First-principles data

| formula | space group | theory | result |
|---|---|---|---|
| Fe3Co2Ir | Cmmm | r²SCAN | m(Ir) 0.88 μ_B |
| Na2NiPuO6 | P21/c | r²SCAN+U | calculated E_g^dir 0.45 eV; calculated energy gap including spin-orbit interaction 0.35 eV |
| NiHf2S4 | Cm | r²SCAN shifted to the HSE06 gap | RI (long-wavelength limit) 3.49; ε_inf 12.2; index of refraction at 589 nm 4.10; long-wavelength Δn 0.093; refractive-index anisotropy at 589 nm 0.443; direct absorption onset at α = 1 μm⁻¹ 1.12 eV |
| Y6SnSb2Te3 | C2/m | r²SCAN+rVV10 | perceptual lightness L* 65; colour parameter a* 0.00; b* value 0.00; chroma in the CIE L*a*b* colour space 0.00 |
| Zr6In2H | Fm-3m | r²SCAN | EFG tensor eigenvalue V_zz for Zr -5.36 ×10²¹ V/m²; Zr quadrupolar asymmetry parameter η_Q 0.00; magnitude of C_Q(Zr) 22.8 MHz; maximum zirconium nuclear quadrupole resonance (NQR) frequency 6.84 MHz; EFG tensor eigenvalue V_zz for In 0.00 ×10²¹ V/m²; EFG tensor eigenvalue V_zz for H 0.00 ×10²¹ V/m² |
| Gd4OsCl4 | C2/c | r²SCAN+rVV10 | formation energy from the elements -1.74 eV atom⁻¹ |
| Ta2VAu2 | I4/mmm | r²SCAN | cell volume per atom 16.7 Å³ per atom |
| ordered Y2GeSe0.5S0.5 | P2/m | r²SCAN | unscreened plasma frequency 2.01 eV; √⟨v_F²⟩ 5.16 ×10⁵ m/s; resistivity–mean free path product (ρλ) 66.1 ×10⁻¹⁶ Ω m²; minimum plasma frequency 1.81 eV; maximum plasma frequency 2.18 eV; resistivity scaling figure of merit ρλ for the best axis 57.9 ×10⁻¹⁶ Ω m² |